First-principles data

1. In$_{15}$Ga$_{9}$Te$_{12}$AsSe$_{11}$ [P31m]: B3LYP (remark: doubtful) maximum spin magnetic moment on a single atom 0.129 μ_B
2. La$_{4}$As$_{2}$TeS (110) [Imma], film thickness 9.2 Å: DFT-PBEsol surface energy per unit area 0.58 J m-2
3. Na$_{3}$TeF [Pm$\bar{3}$m]: PET-MAD-S 1.6 (machine-learned potential) isotropic aggregate V$_{P}$ 4.553 km/s, aggregate shear-wave velocity V$_{S}$ 2.865 km/s, Debye characteristic temperature from elastic data 346.6 K
4. InGa2As2Sb [Cm], neutral Ga vacancy (next to 3 As and 1 Sb), 36-atom cell, from the pure elements: SevenNet-l3i5 (machine-learned potential) E$_{f}$ 1.50 eV